PBEsol+D3(BJ) gives ordered Sn0.25Si0.75O2 [C2/m] (-1% strain applied along the [010] axis) a theoretical band gap of 3.2 eV.